Simulation summary

compound; space group; functional; remark; magnetic moment per atom [μB per atom]
ZnPdV2O6; P2/m; r2SCAN+U; the magnetic order is undecided; 0.00
AgMnSbO4F2; #14; r2SCAN+U+rVV10; -; 0.00
Ti4Mn5Al; #83; r2SCAN meta-GGA; -; 0.86
CoBTe3; P-3; r2SCAN+rVV10; -; 0.00
Li31Mg8Mn7N28; P1; r2SCAN meta-GGA; the magnetic order is undecided; 0.16
HfMnSn2; #8; r2SCAN meta-GGA; the magnetic order is undecided; 0.84
ThVO4; #141; r2SCANh; -; 0.00
KNiSb; #63; r2SCAN meta-GGA; -; 0.00